SiH2Cl2 on the hydroxylated (-111) facet of monoclinic-phase ZrO2 bearing 4.5 bridging OH nm⁻², coverage 0.75 × 10¹⁴ cm⁻², molecular state by rev-vdW-DF2//r2SCAN+rVV10 (remark: not checked against measurements; at best metastable, as a reacted form is lower in r2SCAN+rVV10; a bond of the surface opens) → ΔE_ads (negative means binding) -1.50 eV
a-InGaZnO4 functionalized with OH at 6.9 groups/nm², surface Ga atom (bonded to H and 3 O; 0.9 Å below the adsorbate-free surface's top heavy atom) beside reacted trisilylamine (split into H8NSi3 (on O) and H (on Ga)), θ = 0.86 nm⁻² by PBEsol ΔSCF on r2SCAN+rVV10 geometries (remark: its lab check passed, but had no case like this; one small patch, and a learned potential made the glass; the surface is metastable, as it has a lower form; its calibration, in a metal, may not carry over; other products may be lower) → Ga 2p3/2 binding energy (referenced to the vacuum level of the adsorbate-free surface, calibrated to one measured line) 1121.75 eV
the W vacancy on bcc W(310), ideal cut by r2SCAN (remark: this method missed its lab check on pure metals' adatoms) → migration energy along [001] 2.11 eV, overall activation energy of [001]-direction diffusion (formation and migration combined) 2.38 eV, barrier height for migration crosswise to [001] 2.84 eV, Ea (E_f + Em) for diffusion across [001] 3.11 eV
amorphous In-Ga-Zn oxide (In:Ga:Zn = 5:1:6), O atom (bonded to 1 In and 3 Zn at 2.00 to 2.11 Å), defect-free, quenched sample 2 by HSE06 on r2SCAN geometries (remark: such values missed their lab check; a learned potential made the glass) → ¹⁷O quadrupolar coupling constant C_Q -3.62 MHz
amorphous In-Ga oxide (In:Ga = 3:1), In atom (bonded to 6 O; 2.89 Å from the defect) at interstitial H (charge +1; as a hydroxyl; nearest metals In at 2.5 Å, In at 2.6 Å, In at 2.8 Å, In at 2.9 Å and In at 2.9 Å) by r2SCAN (remark: not checked against measurements; a learned potential made the glass; without the cell's charged background, about 0.2 eV higher per unit of positive charge; with the core hole its sign may differ) → In 1s XPS binding energy shift (initial-state approximation) referenced to the mean of all In sites in the defect-free film -0.07 eV, initial-state contribution to the In 1s binding energy shift, referenced to the same atom with no defect present 0.06 eV
gas-phase reaction SiCl3N(CH3)2 → SiCl3NCH3 + CH3 by a collision-limit estimate on CCSD(T)//PBE0-D3(BJ) with Lindemann falloff (remark: not checked against measurements) → log10(k_max / s⁻¹) at 300 °C in 100 Pa N2, with k_max an upper bound on the rate constant -13.7
elementary step CH2OH* + * → CH2* + OH* on Si-terminated TiSi2(111) in the C54 phase by harmonic transition-state theory on rev-vdW-DF2 (remark: this method missed its lab check on barriers) → base-10 logarithm of the forward reaction rate constant in s⁻¹ at 200 °C 6.0, base-10 logarithm of the forward reaction rate constant in s⁻¹ at 300 °C 7.3, base-10 logarithm of the forward reaction rate constant in s⁻¹ at 400 °C 8.2, log10 of the reverse rate constant in s⁻¹ at 300 °C, per site at unit coverages -2.7
non-crystalline In2O3, O atom (bonded to 3 In at 1.97 to 2.12 Å), melt-quench model no. 4, without defects by HSE06 on r2SCAN geometries (remark: such values missed their lab check; a learned potential made the glass) → ¹⁷O quadrupolar coupling constant C_Q 5.57 MHz
amorphous Ga-Zn-O with Ga:Zn = 5:1, O atom (bonded to 2 Ga and 1 Zn; to 3 Ga and 1 Zn without the defect; 4.00 Å from the defect) at interstitial H (charge -1; as a hydroxyl; nearest metals Ga at 2.4 Å, Ga at 2.4 Å, Zn at 2.9 Å, Ga at 2.9 Å and Ga at 3.3 Å) by HSE06 on r2SCAN geometries (remark: such values missed their lab check; a learned potential made the glass; metals trap two of the electrons, and in HSE06 such forms are almost never as stable as charge +1) → ¹⁷O quadrupolar coupling constant C_Q 4.33 MHz
In-Ga-Zn oxide (amorphous, 2:1:1 metal atomic ratio), O atom (bonded to 3 Ga at 1.86 to 1.97 Å), melt-quench model no. 7, without defects by LAK on r2SCAN geometries (remark: such values missed their lab check; a learned potential made the glass) → ¹⁷O quadrupolar coupling constant C_Q 5.53 MHz
Ru(0001), with a quarter layer of O in hcp hollows (2×2), after adsorbing 15.9 F per nm², 1.01 nm² cell by r2SCAN+rVV10 (remark: a rebuilt layer, which a real surface needn't reach) → average Bader atomic charge before the modification, for lifted surface Ru bonded to 5 of the added F -0.01 e, mean net Bader charge after modification, lifted surface Ru atoms bonded to 5 added F atoms 2.17 e
amorphous Ga-Zn-O with Ga:Zn = 1:5, Zn atom (bonded to 5 O; 3.87 Å from the defect) at an O vacancy (charge +2; the missing O was bonded to 1 Ga and 2 Zn; nearest metals Zn at 2.3 Å, Zn at 2.6 Å, Zn at 2.7 Å, Zn at 2.7 Å and Ga at 3.1 Å) by LAK on r2SCAN geometries (remark: such values missed their lab check; a learned potential made the glass; includes a lasting rearrangement of the glass) → ⁶⁷Zn quadrupole coupling constant (C_Q) 16.0 MHz